Compound & Space group & Case & Method & Remark & Result \\
\hline
SiO$_2$ (amorphous) & - & one H2 molecule, site of lowest insertion energy in one supercell, nearest atom of the unperturbed glass 3.06 Å from its center, tightest contact H–O 2.78 Å, thermal motion neglected & r2SCAN+rVV10 & a learned potential made the glass & harmonic wavenumber of the guest with the glass held still (highest mode) 4360 cm-1; harmonic wavenumber of the guest with the glass held still (2nd highest mode) 270 cm-1; harmonic wavenumber of the guest with the glass held still (3rd highest mode) 210 cm-1; harmonic wavenumber of the guest with the glass held still (4th highest mode) 140 cm-1 \\
InGaZnO$_4$ & P2/m, monoclinic & complex of a Si dopant on a Ga site and a N dopant on an O site (Si$_{Ga}$–N$_{O}$), ordered cation distribution, stable (not metastable) configuration for each charge state & r2SCAN & not checked against measurements & lowest principal value of the elastic dipole (positive if it expands the crystal) (charge +2, Fermi level at the valence band top) -2.6 eV; middle principal value of the elastic dipole (positive if it expands the crystal) (charge +2, Fermi level at the valence band top) 3.3 eV; highest principal value of the elastic dipole (positive if it expands the crystal) (charge +2, Fermi level at the valence band top) 12.0 eV \\
reaction Ru(C2H5)Cp(CO)2* → RuCp(CO)2* + C2H5* on Ru(0001) precovered with 1.3 (Cp) per nm² & - & simulation cell of 1.59 nm² in the surface plane & RPBE//rev-vdW-DF2 & - & activation barrier from the adsorbed reactant 0.65 eV; energy of the transition state relative to the gas-phase reactant 0.45 eV; energy of the transition state less that on the clean surface, both relative to the gas 0.14 eV \\
amorphous HfO2 & - & one N2 molecule, at one cell's lowest site, centred 1.87 Å from the nearest atom of the undisturbed glass, closest contact N to O 2.36 Å & r2SCAN on r2SCAN+rVV10 geometries & not checked against measurements; a learned potential made the glass; bonds of the glass change; for the intact gas, which may also react with the glass & solution energy (from the free gas, negative if bound) 1.59 eV \\